First-principles data

With r2SCAN meta-GGA, we obtain for Fe2 Se5 Ta2 Te1 in Pm, No. 6 (remark: not the ground state; doubtful: it includes the strain energy of another functional's geometry) a ΔE_mix vs. P21/m FeTaTe3 and P21/m FeTaSe3 of -0.292 meV atom⁻¹. Calculations on Fe2 Se1 Ta2 Te5 in Pm, No. 6 with r2SCAN meta-GGA (remark: doubtful: it includes the strain energy of another functional's geometry) yield a ΔE_mix vs. P21/m FeTaTe3 and P21/m FeTaSe3 of 6.938 meV atom⁻¹.